Computed values

Formula & Symmetry & Theory & Result \\
\hline
K3Mg3Mn2Zn7SbP8 & Cm & HSE06 hybrid DFT & calculated energy gap 1.4 eV \\
ordered Sc$_{0.5}$Al$_{0.5}$NbN$_{2}$ & P$\bar{3}$m1, no. 164 & HSE06 hybrid DFT & calculated direct gap E$_{g}$^dir 1.01 eV \\